{"compound": "Sc2ZrN2 (scandium zirconium nitride)", "space_group": "R-3m", "method": "r²SCAN+rVV10", "enthalpy of formation [eV/atom]": -1.75}
{"compound": "Sr2IrBe intermetallic", "space_group": "R3m", "method": "r2SCAN", "enthalpy of formation [eV/atom]": -0.31}